Simulation summary

indium phosphide (space group F-43m), P recoil, bonded to 4 In, 144-atom cell at 0 K, kicked about 3° off [-1-1-1], 3° from pointing at a bonded neighbour, on a line that passes 0.1 Å from the In atom 2.5 Å ahead | r²SCAN molecular dynamics (remark: may be off, as a trajectory didn't conserve energy well) | maximum PKA displacement at a recoil energy of 17.2 eV: 3.56 Å
dissociative electron attachment to gas-phase PH2(NiPr2) yielding H⁻ and PH(NiPr2) | PBE0-D3(BJ)//ωB97X-D3(BJ) (remark: not checked against measurements) | 0 K thermochemical threshold energy: 2.36 eV